First-principles data

[HSE06-D3(BJ)//r2SCAN+rVV10] amorphous HfO2 with 6.7×10¹⁴ OH/cm², reaction O-H* + Y(MeCp)3 → O-Y(MeCp)2* + MeCpH (Y(MeCp)3 = tris(methylcyclopentadienyl)yttrium), A = 1.19 nm² per cell (remark: not checked against measurements; one patch of a glass that a learned potential made; the gaseous product is hardly bound there): ΔEr for forming the adsorbed products from the non-interacting reactants = -1.44 eV
[rev-vdW-DF2//r2SCAN+rVV10] clean TiN(100), reaction [C4H4N]* + Mo(CO)6 → [C4H4N]Mo(CO)5* + CO at a full inhibitor layer of pyrrole (bound by pyrrole → C4H4N* + ½ H2; 3.9 per nm²), A = 1.78 nm² per cell (remark: not checked against measurements; other bonds change too): ΔEr for forming the adsorbed products from the non-interacting reactants = 0.48 eV, reaction energy including product desorption, relative to the separated reactants = 0.49 eV